Simulation summary

HSE06 gives interstitial oxygen near the interface between amorphous HfO2 and the underlying amorphous InGa3Zn2O8 (0.0 Å into amorphous HfO2 from interface 2, bonded to 2 O at charge +2 and to 2 Hf + 1 In + 1 Zn at charge -2) (remark: one site in one model; its depth differs with its charge; this method missed its lab check) an isotropic 17O hyperfine parameter at the most spin-polarized atom in charge state +1 of -54.7 MHz. HSE06 predicts that an extra oxygen atom in an interstitial position near the boundary between Al2O3 (amorphous) and In2O3(001) (bixbyite) (distance to interface 1 = 5.0 Å, in a-Al2O3, local coordination 2 Al + 1 O at q = 0, 3 Al at q = -2) (remark: one site in one model; its depth differs with its charge; this method missed its lab check) has an isotropic 17O hyperfine parameter at the most spin-polarized atom in charge state -1 of -47.1 MHz.